Simulation summary

Compound & Space group & Method & States at Fermi level with spin-orbit coupling [per eV per atom] \\
\hline
half-Heusler lanthanum platinum bismuthide & - & r2SCAN+rVV10 & 0.011 \\
LaSn & Cmcm & r2SCAN meta-GGA & 0.58 \\
tetragonal HfRuRhSn & I-4m2 & r2SCAN meta-GGA & 0.26 \\
monoclinic Y8PdAu2 & C2/m & r2SCAN meta-GGA & 0.75 \\
orthorhombic Yb3Pt3TlPb2 & Amm2 & r2SCAN meta-GGA & 1.58 \\
tetragonal Ga2BiAs & I-42d & r2SCAN+rVV10 & 0.002 \\
orthorhombic La4SbN2 & Cmcm & r2SCAN meta-GGA & 0.45 \\
cubic InSnBi & F-43m & r2SCAN+rVV10 & 0.37 \\
Rb2IrNb3O12 & R-3m & r2SCAN meta-GGA & 0.14 \\
PrSbTe & P4/nmm & r2SCAN+rVV10 & 0.19 \\
cubic ZrFeIrIn & F-43m & r2SCAN meta-GGA & 0.37 \\
monoclinic Ba4AuBiI2 & P2/m & r2SCAN+rVV10 & 0.30 \\